At the r²SCAN level, Pb substituting for In (6-fold site) in Pd2In3 [P-3m1] (5.56% Pb) (remark: doubtful: the k-mesh, or the interpolation on it, may be too coarse) shows a lattice constant a of 4.569 Å and a lattice constant c of 5.573 Å. According to r²SCAN, spinel Mg2O4V has a volume of 10.3 Å³/atom.